Calculated properties

- interstitial H near the β-Ga2O3(010)/a-SiO2 interface, 0.6 Å from interface 2 in a-SiO2, bonded to 1 O for q = +1 and to 1 Ga for q = -1: TASK (remark: one site in one model; one charge is only metastable; the same calculation in HSE06 missed its lab check) (+1/0) charge transition level above the VBM of β-Ga2O3 5.37 eV